parallel bilayer of GaSe-type AlS on HfS2 sliding from AbC AbbA to AbC BccB stacking, sites lettered from the bottom, anions in capitals, strained to a common lattice
functional: LDA
remark: not checked against measurements; the LDA lacks long-range dispersion
interlayer binding energy (in AbC AbbA stacking): 10.56 meV/Å²

SiH(SiH₃)(OH)-SiH₃ + HF + H₃O⁺ (aqueous Si–Si cleavage, Si cluster model), 3 further explicit waters, etchant at 1 mol/L, its parts already together, an alternative to the lowest path found, associative path
functional: PBE0-D3(BJ)/SMD//B3LYP-D4
remark: this method missed its lab check
free energy of activation ΔG_act (25 °C, max. rise from reactants or any prior minimum): 115.7 kJ/mol

amorphous Al₂O₃ bearing F, in a rearranged configuration, one impact of a neutral 25 eV H atom, incident along the normal, on a line that passes 1.32 Å from F 0.7 Å above the top and 1.45 Å from Al 0.5 Å below the top, slab at 0 K, depths below the host's highest atom, negative above it
functional: r2SCAN molecular dynamics
remark: one trajectory, not a mean; a learned potential made the glass
kinetic energy of the target slab 5.7 fs into the simulation: 0.03 eV
kinetic energy of the target slab 6.5 fs into the simulation: 0.40 eV
kinetic energy of the target slab 10.3 fs into the simulation: 2.56 eV
kinetic energy of the target slab 13.4 fs into the simulation: 1.99 eV
kinetic energy of the target slab 16.4 fs into the simulation: 1.37 eV
kinetic energy of the target slab 20.3 fs into the simulation: 1.20 eV

Si0.5Ge0.5(100)-(2×1), with one H on each dimer atom, etch step (*Ge)2(*SiH)Ge• + CH2F2(g) → (*Ge)2(*SiH)GeF + CH2F(g) (the dangling bond taking F from CH2F2), 1.22 nm² cell
functional: r2SCAN+rVV10
remark: one random arrangement of the alloy
ZPE correction to Ea (adsorbed state → TS): -0.10 eV
change in zero-point energy from the separated reactants to the transition state: -0.08 eV
ZPE correction to the reactant adsorption energy: 0.02 eV
ZPE correction to the reaction energy (separated reactants → separated products): -0.17 eV

β-Ga₂O₃ [C2/m], Bi_Ga defect, charge +1, spin 1/2, on the Ga site with 6 O at a mean 2.00 Å, about Cs symmetry, nucleus: Ga with 6 O at 1.91 to 2.12 Å, 3.16 Å from the atom with the most spin, mean of 2 alike
functional: r2SCAN on HSE06 geometries
⁶⁹Ga nuclear quadrupole coupling eQV_zz/h: 4.46 MHz
site spin magnetisation (Voronoi-cell integration): -0.001 electrons

gas-phase ligand exchange CuCl + Si(CH3)3(N(CH3)2) → Cu(N(CH3)2) + SiCl(CH3)3
functional: r2SCAN-D4//ωB97X-D3(BJ)
remark: not checked against measurements
enthalpy of reaction at 298 K: 69.5 kJ/mol

PdSi [Pnma], unsupported nanowire of diameter 0.97 nm with its axis along [100], made, 28 atoms per repeat, as Pd14Si14, 300 K, current along the wire
functional: PBEsol on rescaled r2SCAN geometries
remark: not checked against measurements; partly reconstructed from the ideal cut
ballistic conductance G with a rigid -0.2 eV shift of the Fermi level: 2.25 G₀
ballistic conductance G with a rigid -0.1 eV shift of the Fermi level: 3.42 G₀
ballistic conductance G with a rigid +0.1 eV shift of the Fermi level: 3.04 G₀
ballistic conductance G with a rigid +0.2 eV shift of the Fermi level: 3.92 G₀

reaction Ni(tmeda)Cl* → Ni(tmeda)* + Cl* on Ni(111), tmeda: tetramethylethylenediamine
functional: optB88-vdW//rev-vdW-DF2
remark: this method puts whole depositions too far uphill
reaction energy E_rxn, non-interacting separate adsorbates: -0.12 eV

gaseous SnH3Br, name: bromotrihydridotin
functional: binary-encounter-Bethe (BEB) theory on G0W0 levels//ωB97X-D3(BJ)
remark: not checked against measurements
total electron impact ionisation cross-section at 12 eV: 0.422 Å²
total electron impact ionisation cross-section at 15 eV: 2.18 Å²
total electron impact ionisation cross-section at 20 eV: 4.83 Å²
total electron impact ionisation cross-section at 30 eV: 7.95 Å²
total electron impact ionisation cross-section at 50 eV: 9.71 Å²
total electron impact ionisation cross-section at 70 eV: 9.63 Å²

Si–O bond cleavage in Si(OH)₃-OH by F⁻ in aqueous solution, no further explicit waters, etchant at 1 mol/L, associative path
functional: ωB97M-V/SMD//B3LYP-D4
remark: this method missed its lab check; with so few waters the separated reactants lie too high, so the etchant seems too reactive
relative electronic energy of the pre-reactive complex (separated reactants set to zero): -58.1 kJ/mol
ΔE‡_el (separated reactants → TS1, Si-F bond formation): -56.6 kJ/mol
Eel(adduct intermediate) − Eel(separated reactants): -84.9 kJ/mol
relative electronic energy of transition state 2 (Si-O scission and H transfer, separated reactants as zero): -10.6 kJ/mol
relative electronic energy of the product complex (separated reactants set to zero): -62.3 kJ/mol

ferroelectric orthorhombic HfO₂, Ta_Hf-Sr_Hf, in its lowest form at each charge
functional: HSE06
remark: not checked against measurements
ε(-/2-) − Ev: 4.98 eV
pressure coefficient of the (-1/-2) charge transition level with respect to the valence band edge: 15 meV/GPa
pressure derivative of the (-1/-2) level depth below the conduction-band minimum: -6 meV/GPa

MgO [Fm-3m], Li_Mg-B_Mg, charge -1, spin 1/2, about Cs symmetry, nucleus: O with 5 Mg at 1.96 to 2.05 Å, 2.8 Å from the atom with the most spin, mean of 2 alike
functional: PBEsol on HSE06 geometries
¹⁷O A_iso: -44.8 MHz
anisotropic ¹⁷O hyperfine coupling constant b (A∥ = a + 2b): -3.54 MHz
CQ(¹⁷O): 1.32 MHz
site spin magnetisation (Voronoi-cell integration): 0.036 electrons